DFT results

CsCl-type RuSc, ε_biax = +1% in the (111) plane by LDA => density of states within about 0.2 eV of the Fermi energy 0.910 states/eV per atom, average Fermi velocity 5.237 10⁵ m/s, E(ε) − E(0) 2.373 meV per atom, mean biaxial stress (tension positive) 2.222 GPa
ordered Ta0.5Nb0.5MoP2 (P3m1) by AM05 => density of states within about 0.2 eV of the Fermi energy 0.430 states/eV per atom